compound & system & functional & remark & result \\
\hline
(2×1) reconstruction of clean Si(001) & band of the Ge-Si stretch of SiH2 bonded to C and Ge (one mode per cell) at the reacting site after the step SiH3CH3(g) → SiH2CH3* + H* (at neighbouring atoms of two dimers in one row (bare Si and bare Ge)), 2.4 nm² cell & r²SCAN+rVV10 & the product may have lower forms & harmonic wavenumber 349 cm-1; harmonic wavenumber with D in place of H 335 cm-1 \\
α-cristobalite SiO$_{2}$(101) with a single-silanol density of 4.9 nm⁻² & gain peak (mostly the O-H stretch of weakly hydrogen-bonded OH bonded to Si; the higher in wavenumber of 2 such) in the infrared difference spectrum (after less before, reacting groups only, field normal to the surface, 20 cm-1 line width) of the step O-H* + HfCl4 → O-HfCl3* + HCl, 1.6 nm² cell & r²SCAN+rVV10 & such values missed their lab check in r2SCAN+rVV10; the product may have lower forms & harmonic wavenumber 3777 cm-1 \\